{"compound": "hydroxylated α-cristobalite SiO2(101) (single silanols, 4.9 OH/nm²)", "system": "band of the antisymmetric Al-Cl stretch of Cl bonded to Al (mixed with the Al-O stretch of OH bonded to Al and Si; one mode per cell) at the reacting site after the step O-SiMe3* + AlCl3 → O-AlCl2* + SiMe3Cl (earlier: SiMe3(NMe2) binds at O-H and loses NMe2 as HNMe2), cell area 1.6 nm²", "method": "r2SCAN+rVV10", "remark": "not checked against measurements; the product may have lower forms; less sure, as it couples to atoms that were held", "per-cell infrared absorption intensity for light polarized normal to the surface [km/mol]": 2.1}